Computed values

ReCoB, (100) film, about 8 Å thick | PBEsol | cell length a 3.275 angstrom | unit-cell parameter b 6.424 angstrom | ⟨d_NN⟩ 2.122 angstrom | separation of the outermost nuclei along the surface normal 7.665 angstrom
AsIn2P (space group P3m1) | PBEsol | cell length a 4.219 angstrom | unit-cell parameter c 6.932 angstrom
Al3GaN3P (space group P3m1) | PBE | cell length a 3.310 angstrom | unit-cell parameter c 11.00 angstrom
Ga3PO7 (space group R3m), N substituting for O (1-fold site), 1 in 21 | PBEsol | cell length a 7.935 angstrom | unit-cell parameter c 6.779 angstrom | mean separation between the doped site and its nearest neighbour (NN) 1.638 angstrom | relative change in volume per atom 0.680 %
Al4Ti, slab model of the (100) surface, roughly 11 Å in thickness, corresponding to a {210} face of the cubic parent | PBE | cell length a 3.279 angstrom | unit-cell parameter b 6.842 angstrom | ⟨d_NN⟩ 2.728 angstrom | separation of the outermost nuclei along the surface normal 10.04 angstrom
BaHfAl4 (space group F-43m), Zr substituting for Hf, 1 in 4 | PBE | cell length a 7.991 angstrom | mean dopant-site bond length (CN = 16) 3.351 angstrom | relative change in volume per atom 0.186 %
Ba2NbO6Ru (space group P4/mmm), N on the O site (next to 2 Nb), with 8.33% nitrogen | PBE | cell length a 4.088 angstrom | unit-cell parameter c 8.132 angstrom | mean dopant-site bond length (CN = 2) 1.978 angstrom | relative change in volume per atom -0.045 %
Al2O3 (aluminum(III) oxide) (space group Pnnm), P on the O site (2-fold site), with 16.7% phosphorus | PBE | cell length a 4.707 angstrom | unit-cell parameter b 10.62 angstrom | unit-cell parameter c 2.986 angstrom | mean dopant-site bond length (CN = 2) 2.297 angstrom | relative change in volume per atom 7.998 %
InN2Sc (space group Pmmn), Mg on the Sc site, with 12.5% magnesium | LDA | cell length a 3.215 angstrom | unit-cell parameter b 4.536 angstrom | unit-cell parameter c 6.339 angstrom | mean dopant-site bond length (CN = 6) 2.257 angstrom | relative change in volume per atom -0.374 %
C3Ta2Ti (space group P-3m1) | PBE | cell length a 3.141 angstrom | unit-cell parameter c 7.661 angstrom
NiCu3 (space group Fm-3m), Mn substituting for Ni, 1 in 8 | PBE | cell length a 5.734 angstrom | mean dopant-site bond length (CN = 8) 2.518 angstrom | relative change in volume per atom 1.040 %
1T-hafnium(IV) sulfide (space group P-3m1), N on the S site, +1.6% biaxial strain in the (0001) plane, 1/18 doping | PBE+D3(BJ) | cell length a 3.656 angstrom | unit-cell parameter c 5.609 angstrom | mean dopant-site bond length (CN = 3) 2.050 angstrom | relative change in volume per atom -2.006 %
HgO6Sb2 (space group P-31m), Si on the Sb site, 1 out of 6 | PBE | cell length a 5.276 angstrom | unit-cell parameter c 4.953 angstrom | mean dopant-site bond length (CN = 6) 1.820 angstrom | relative change in volume per atom -4.607 %
CdMg2O4Zn (space group P4mm) | PBE | cell length a 3.129 angstrom | unit-cell parameter c 9.015 angstrom
Cr2S4Ti (space group C2/m) | PBEsol | cell length a 12.56 angstrom | unit-cell parameter b 3.374 angstrom | unit-cell parameter c 5.982 angstrom | ρ 4.161 g cm⁻³ | ⟨d_NN⟩ 2.358 angstrom | β (conventional cell) 118.1 deg
Bi2Se3Te3Y2 (space group P1) | PBE+D3(BJ) | cell length a 4.204 angstrom | unit-cell parameter b 7.276 angstrom | unit-cell parameter c 10.18 angstrom